{"compound": "surface reaction CH3CH_ads → CH3_ads + CH_ads at the Al/Co-terminated (110) surface of CoAl", "method": "rev-vdW-DF2", "remark": "this method missed its lab check", "forward activation barrier from the adsorbed reactant [eV]": 1.16}
{"compound": "SiHI* → SiI* + H* on the Si-terminated NiSi2(111) surface", "method": "r²SCAN+rVV10//rev-vdW-DF2", "remark": "the same calculation in rev-vdW-DF2 missed its lab check", "forward activation barrier from the adsorbed reactant [eV]": 0.33}
{"compound": "reaction Ti(N(CH3)2)2(NH2)Cl2* → Ti(N(CH3)2)2Cl2* + NH2* on N/Ti-terminated TiN(100)", "method": "RPBE//rev-vdW-DF2", "forward activation barrier from the adsorbed reactant [eV]": 1.09}
{"compound": "reaction Ru(tmm)(CO)2* → Ru(tmm)(CO)* + CO* on Ru(10-15)", "system": "tmm: trimethylenemethane", "method": "optB88-vdW//rev-vdW-DF2", "remark": "the same calculation in rev-vdW-DF2 missed its lab check", "forward activation barrier from the adsorbed reactant [eV]": 0.12}
{"compound": "the reaction SiF2CH3* → CH3* + SiF2* on Si-terminated Mo5Si3(110)", "method": "r²SCAN+rVV10//rev-vdW-DF2", "remark": "the same calculation in rev-vdW-DF2 missed its lab check", "forward activation barrier from the adsorbed reactant [eV]": 1.12}
{"compound": "H-transfer step from adsorbed CH2CO to the Mo(110) surface, CH2CO* → CHCO* + H*", "method": "rev-vdW-DF2", "remark": "this method missed its lab check", "forward activation barrier from the adsorbed reactant [eV]": 0.55, "ETS − E(gas-phase reactant) [eV]": -2.28}
{"compound": "CHOH(a) → CH(a) + OH(a), θ-CuAl2(001), Al termination", "method": "rev-vdW-DF2", "remark": "this method missed its lab check", "forward activation barrier from the adsorbed reactant [eV]": 0.34}
{"compound": "the reaction CH3NH* → CH3N* + H* on Ni/Si-terminated NiSi(010) (axes b < a < c)", "method": "RPBE//rev-vdW-DF2", "forward activation barrier from the adsorbed reactant [eV]": 1.09}
{"compound": "reaction Co(EtCp)2* → Co(EtCp)* + (EtCp)* on Si-terminated CoSi2(111)", "method": "r²SCAN+rVV10//rev-vdW-DF2", "remark": "the same calculation in rev-vdW-DF2 missed its lab check; the saddle is mainly another motion than the bond's breaking", "forward activation barrier from the adsorbed reactant [eV]": 2.06, "ETS − E(gas-phase reactant) [eV]": 0.10}
{"compound": "SiHCl3* → SiHCl2* + Cl* on the Si-terminated NbSi2(10-12) surface", "method": "rev-vdW-DF2", "remark": "this method missed its lab check; the path may rise further; only an estimate, as no saddle converged", "forward activation barrier from the adsorbed reactant [eV]": 0.05, "ETS − E(gas-phase reactant) [eV]": -0.34}
{"compound": "formation of MoO2* and NH* from MoO2(NH)* on the Mo/N-terminated (001) facet of β-phase Mo2N", "method": "rev-vdW-DF2", "remark": "this method missed its lab check", "forward activation barrier from the adsorbed reactant [eV]": 0.95}
{"compound": "CH3 loss from Si(CH3)2(OC(CH3)(CHC(CH3)(O)))* to give Si(CH3)(OC(CH3)(CHC(CH3)(O)))* and CH3* on Co(0001)", "method": "RPBE//rev-vdW-DF2", "forward activation barrier from the adsorbed reactant [eV]": 0.80}
{"compound": "CH3N(CH)CH3(a) → CH3N(C)CH3(a) + H(a) on NiAl(110)-Al/Ni", "method": "rev-vdW-DF2", "remark": "this method missed its lab check", "forward activation barrier from the adsorbed reactant [eV]": 0.79}
{"compound": "SiH2SiH2 fragmentation from the adsorbed state to give 2 SiH2* on Si-terminated, (210)-oriented TiSi (cell edges b < c < a)", "method": "r²SCAN+rVV10//rev-vdW-DF2", "remark": "the same calculation in rev-vdW-DF2 missed its lab check; the saddle has no imaginary mode on a rigid slab", "forward activation barrier from the adsorbed reactant [eV]": 0.95}
{"compound": "bond scission in COOH* yielding CO2* + H* on hexagonal MoSi2(10-11) terminated by Si atoms", "method": "rev-vdW-DF2", "remark": "this method missed its lab check; the surface itself rearranges", "forward activation barrier from the adsorbed reactant [eV]": 0.93}
{"compound": "dissociation of adsorbed SiCl3I into adsorbed SiCl3 and an adsorbed I atom on Si-terminated PtSi(011) (axes b < a < c)", "method": "optB88-vdW//rev-vdW-DF2", "remark": "the same calculation in rev-vdW-DF2 missed its lab check", "forward activation barrier from the adsorbed reactant [eV]": 0.45, "ETS − E(gas-phase reactant) [eV]": -0.15}
{"compound": "elementary step Si(CH3)2* + * → SiCH3* + CH3* on Cu(111)", "method": "optB88-vdW//rev-vdW-DF2", "remark": "the same calculation in rev-vdW-DF2 missed its lab check", "forward activation barrier from the adsorbed reactant [eV]": 1.07}
{"compound": "Al(C2H5)I2* dissociation to AlI2* + C2H5* on Al3Ta(110)-Al", "method": "rev-vdW-DF2", "remark": "this method missed its lab check", "forward activation barrier from the adsorbed reactant [eV]": 0.73, "ETS − E(gas-phase reactant) [eV]": -1.53}
{"compound": "the reaction CH2CH* → CH2C* + H* on Si/Ti-terminated C54-TiSi2(131) (axes a < b < c)", "method": "optB88-vdW//rev-vdW-DF2", "remark": "the same calculation in rev-vdW-DF2 missed its lab check", "forward activation barrier from the adsorbed reactant [eV]": 0.79}
{"compound": "H-transfer step from adsorbed CH3CH(C)NCHCNC(CH2)CH2 to the Ni(111) surface, CH3CH(C)NCHCNC(CH2)CH2* → CH3CH(C)NCHCNC(CH)CH2* + H*", "method": "rev-vdW-DF2", "remark": "this method missed its lab check", "forward activation barrier from the adsorbed reactant [eV]": 1.08}
{"compound": "reaction Me-amd* → CH3CNCH3* + CH3N* on Si-terminated IrSi(011) (axes b < a < c)", "system": "Me-amd: N,N'-dimethylacetamidinate", "method": "optB88-vdW//rev-vdW-DF2", "remark": "the same calculation in rev-vdW-DF2 missed its lab check", "forward activation barrier from the adsorbed reactant [eV]": 1.08}
{"compound": "dissociation of adsorbed CO into adsorbed C and O atoms on the Co/Si-terminated CoSi(100) surface", "method": "r²SCAN+rVV10//rev-vdW-DF2", "remark": "the same calculation in rev-vdW-DF2 missed its lab check; the energy of spin polarization is rev-vdW-DF2's; the slab's lower magnetic state isn't used", "forward activation barrier from the adsorbed reactant [eV]": 2.84, "ETS − E(gas-phase reactant) [eV]": 0.58}
{"compound": "the reaction CH3F* → CH3* + F* on N-terminated ε-TaN(10-11)", "method": "rev-vdW-DF2", "remark": "this method missed its lab check; a structure isn't fully relaxed", "forward activation barrier from the adsorbed reactant [eV]": 0.36, "ETS − E(gas-phase reactant) [eV]": -0.47}
{"compound": "the reaction cyclo[C(CH2CH3)CH2CH2CHCH]* → EtCpH* + H* on Ni-terminated δ-Ni2Si(100) (axes b < a < c)", "system": "EtCpH: 1-ethylcyclopentadiene", "method": "r²SCAN+rVV10//rev-vdW-DF2", "remark": "the same calculation in rev-vdW-DF2 missed its lab check", "forward activation barrier from the adsorbed reactant [eV]": 0.17}
{"compound": "SiH3I(a) → SiH2I(a) + H(a) on the (110) face of CsCl-prototype RuSi terminated by both Ru and Si", "method": "optB88-vdW//rev-vdW-DF2", "remark": "the same calculation in rev-vdW-DF2 missed its lab check; a pose with a barely broken bond is lower; it probably has a faster way to split", "forward activation barrier from the adsorbed reactant [eV]": 0.29}
{"compound": "the reaction C2H4* → CH2CH* + H* on Rh(211)", "method": "rev-vdW-DF2", "remark": "this method missed its lab check", "forward activation barrier from the adsorbed reactant [eV]": 0.44, "ETS − E(gas-phase reactant) [eV]": -1.19}
{"compound": "CH3I* → CH3* + I* on the Si-terminated Mo3Si(110) surface", "method": "optB88-vdW//rev-vdW-DF2", "remark": "the same calculation in rev-vdW-DF2 missed its lab check", "forward activation barrier from the adsorbed reactant [eV]": 0.71, "ETS − E(gas-phase reactant) [eV]": -0.07}